DFT results

Calculations on SrPtP in P6_3/mmc, hexagonal with PBEsol, fully quasi-harmonic yield a fully quasi-harmonic average linear thermal expansivity at room temperature using the PBEsol functional of 10.9 ×10⁻⁶ K⁻¹.
With optB88-vdW, we obtain for Bi2TeCl in R-3m, rhombohedral a V/N of 34.6 A^3/atom.
Calculations on uranium oxytetrafluoride (UOF4) in I4/m, tetragonal with r2SCAN+D4 yield a formation energy per atom of -3.45 eV per atom. Experimentally, UOF4 (phase not stated) has a formation enthalpy of -1924.6 kJ/mol (298.15 K).
Calculations on PbIn2Te4 in I-4 with r2SCAN meta-GGA yield a V/N of 40.3 A^3/atom.
With r2SCAN meta-GGA, we obtain for K2UZrO6 in Fm-3m, cubic a net magnetic moment μ of 0.00 μB/atom.
Calculations on PbLaAgCl6 in P3, trigonal with r2SCAN+rVV10 (remark: without LO-TO splitting) yield a highest phonon wavenumber at q = 0 (without LO–TO splitting) of 242 cm⁻¹.
With r2SCAN, harmonic, we obtain for NaLaSe2 in R-3m, rhombohedral (element: Na) a min. optical phonon freq. at Γ (DFT-r2SCAN, neg. if imag.) of 106 cm⁻¹, a max. phonon frequency at q = 0 (r2SCAN, without NAC) of 181 cm⁻¹, a lowest cell-doubling phonon frequency (r2SCAN, negative if imaginary) of 34 cm⁻¹, a largest imaginary phonon frequency (r2SCAN, given as negative, 0 if none) of 0 cm⁻¹, a highest lattice vibrational frequency from the r2SCAN meta-GGA of 213 cm⁻¹ and a mode-averaged phonon frequency ω_avg from the r2SCAN meta-GGA of 119 cm⁻¹.
Calculations on SeO2 in P41 with r2SCAN+rVV10 yield a mass per unit volume of 3.81 g/cm^3 and a cohesive energy (E_coh) of 3.50 eV per atom. Experiment gives SeO2 (selenolite, tetragonal, P42/mbc) a density of 4.161 g/cm³ (299 K, X-ray diffraction).
Calculations on LiBiW2O8 in C2, monoclinic with DFT (PBEsol) yield a theoretical bandgap energy of 2.88 eV.
Calculations on CuBe2BS4 in Pmc2_1, orthorhombic with HSE06 hybrid DFT yield a theoretical minimum direct band gap of 3.75 eV.
With PBEsol with the coupling to phonons, we obtain for AuTlPb in F-43m, cubic a γ of 5.09 mJ/(mol K²).
With r2SCAN meta-GGA, we obtain for BaAg2 in P6/mmm, hexagonal a net magnetic moment μ of 0.00 μB/atom.
Calculations on barium metatantalate (BaTa2O6) in P4/mmm, tetragonal with r2SCAN meta-GGA yield a net magnetic moment μ of 0.00 μB/atom.
Calculations on ZrHg3 in Pm-3m, cubic with r2SCAN meta-GGA yield a mass per unit volume of 13.43 g/cm^3, an energy relative to the most stable decomposition products of 7 meV per atom, a cohesive energy (E_coh) of 1.89 eV per atom and a D(E_F) of 0.81 per eV per atom.
With HSE06 hybrid DFT, we obtain for RbCu2TaS4 in Pbcm, orthorhombic a theoretical bandgap energy of 2.99 eV.
With HSE06 hybrid DFT, we obtain for phosphonitrilic chloride (PNCl2) in Cmc2_1, orthorhombic a theoretical minimum direct band gap of 6.05 eV.
With r2SCAN+rVV10, we obtain for Rh3Te4 in C2/m, monoclinic an energy relative to the most stable decomposition products of 24 meV per atom.
With PBEsol, of the electrons alone, at long wavelengths, we obtain for BaAc2BeO5 in I4/mcm, tetragonal a refractive index (RI) of 2.150 and a n_max − n_min of 0.068.
Calculations on Li2Pt2B in Pbam with r2SCAN meta-GGA yield a net magnetic moment μ of 0.00 μB/atom.
With r2SCAN with independent particles and HSE06's gap, where absorption reaches 1 per μm, we obtain for BaTeO3 in P21/m an E(α = 1 μm⁻¹) of 3.91 eV.
Calculations on Li2BaMg2Si2 in R-3m, rhombohedral with r2SCAN meta-GGA yield a mass per unit volume of 2.70 g/cm^3, an energy relative to the most stable decomposition products of -5 meV per atom, a cohesive energy (E_coh) of 2.93 eV per atom and a D(E_F) of 0.06 per eV per atom.
With r2SCAN meta-GGA, we obtain for Sr2GaNbO6 in I4/m (remark: without LO-TO splitting) a highest phonon wavenumber at q = 0 (without LO–TO splitting) of 835 cm⁻¹.
With r2SCAN+rVV10, we obtain for K2SnAs2 in Ibam, orthorhombic a net magnetic moment μ of 0.00 μB/atom.
Calculations on Y3Te4 in Pm-3m, cubic with DFT (PBEsol) yield an ω_log of 12.8 meV and a λ × mean-squared phonon energy of 60 meV².